With DFT-r2SCAN, we obtain for Gd3TlO in No. 221 a bulk modulus B_0 of 83 GPa.
Calculations on MgB2O4 in No. 60 with DFT-HSE06 yield a net magnetization of 0.00 Bohr magnetons per atom.
With G₀W₀@r2SCAN (with r2SCAN's spin-orbit coupling added), we obtain for MgZn3S4 in Pmn21 a computed direct QP gap (G₀W₀+SOC) of 4.14 eV and a computed minimum direct gap minus fundamental gap from G0W0 with spin-orbit coupling of 0.00 eV.
Calculations on Bi2SiSe4 in R-3m with the study of doping limits (r2SCAN+rVV10, against HSE06's band edges) yield an E_CBM − E_pin for n-type doping of 0.964 eV and a p-type Fermi-level pinning energy above the valence-band maximum of 1.73 eV.
Calculations on CuPN2 in No. 122 with rev-vdW-DF2 yield a net magnetization of 0.00 Bohr magnetons per atom.
With DFT-r2SCAN, we obtain for the (121) Sc3Ni4Si4 surface in No. 71 a ΔE_O* (r2SCAN) of -2.23 eV, a ΔE_C* (r2SCAN) of 1.81 eV and an E_ads(C) − E_ads(O) (r2SCAN) of 4.04 eV.
With DFT-r2SCAN, we obtain for Cd5OS4 in I-4m2 a bulk modulus B_0 of 67 GPa.
With r2SCAN+rVV10, we obtain for Mg2InSbN4 in No. 31 an atomic volume of 13.8 A^3/atom.